DFT results

formula & case & theory & remark & highest occupied level of the slab's upper half (relative to vacuum) [eV] & lowest unoccupied level of the slab's upper half (relative to vacuum) [eV] \\
\hline
AlN(10-10) slab, initially bare, with Cl surface coverage of 4.3 atoms per square nanometre & 0.93 nm² cell & HSE06//r2SCAN+rVV10 & a rebuilt layer, which a real surface needn't reach & -7.04 & -3.82 \\
initially bare amorphous HfO2, after replacing 0.8 O per nm² by 2 F each & 1.20 nm² cell & HSE06//r2SCAN+rVV10 & one patch of a glass that a learned potential made & -8.07 & -2.59 \\
β-Si3N4(0001) with 6.0 NH2 and 6.0 NH per nm², after replacing 4.0 NH2 per nm² by Cl & 1.50 nm² cell & HSE06//r2SCAN+rVV10 & - & -6.45 & -0.82 \\